We ran RPBE on rescaled r2SCAN geometries on interstitial C paired with Ni substituting for Cu in copper [Fm-3m] (supercell of 108 sites, pair distance 1.78 Å, 4 shared host neighbours, C with 5 neighbouring Cu) (remark: not checked against measurements) and found that its E_bind (> 0 attractive, < 0 repulsive) is 0.489 eV.